First-principles data

sapphire (Al2O3), Vac_Al center, charge -2, spin 1/2, about C1 symmetry, nucleus: Al with 6 O at 1.84 to 1.99 Å, 1.99 Å from the atom with the most spin | PBEsol on HSE06 geometries (remark: the isotropic part lacks core polarization) | isotropic ²⁷Al hyperfine coupling a: -11.5 MHz | axial ²⁷Al hyperfine coupling b (A∥ = a + 2b): 0.47 MHz
w-AlN, C_Al center, charge 0, spin 1/2, about Cs symmetry, nucleus: Al with 4 N at 1.87 to 1.94 Å, 2.76 Å from the atom with the most spin, mean of 2 alike | r2SCAN on HSE06 geometries (remark: the isotropic part lacks core polarization) | isotropic ²⁷Al hyperfine coupling a: 17.3 MHz | axial ²⁷Al hyperfine coupling b (A∥ = a + 2b): 1.56 MHz